{"formula": "Ru2Al3", "sg": "I4/mmm", "case": "free-standing 1.09 nm diameter [110] nanowire, 30 atoms per repeat, as Al18Ru12", "xc": "DFT (r2SCAN)", "remark": "this method missed its lab check on elements' work functions; magnetic here, unlike the bulk, perhaps spuriously", "WF [eV]": 4.13}
{"formula": "ordered Hf0.5Zr0.5O2", "sg": "Pc", "case": "W_Hf-Ga_Hf, polar orthorhombic phase, Hf and Zr in alternate (001) planes, charge -1, spin 1, about C1 symmetry, nucleus: Hf with 7 O at 2.04 to 2.26 Å, 3.53 Å from the atom with the most spin", "xc": "hybrid DFT (HSE06)", "remark": "hardly checked against measurements for such a metal; the isotropic part lacks core polarization", "A_iso(¹⁷⁷Hf) [MHz]": 4.39, "¹⁷⁷Hf anisotropic hyperfine parameter b (A∥ = a + 2b) [MHz]": 0.26}